First-principles data

1. am-Ga2O3, O atom (neighbours Ga at 1.90 Å (which has 4 O), Ga at 1.94 Å (4 O), Ga at 1.98 Å (5 O); 1.47 Å from the defect) at an O vacancy (charge +2; the missing O was bonded to 4 Ga; nearest metals Ga at 2.1 Å, Ga at 2.1 Å, Ga at 2.3 Å, Ga at 2.4 Å and Ga at 3.1 Å): HSE06 on r2SCAN geometries (remark: such values missed their lab check; a learned potential made the glass) ¹⁷O quadrupolar coupling constant C_Q 5.86 MHz, EFG asymmetry parameter η 0.58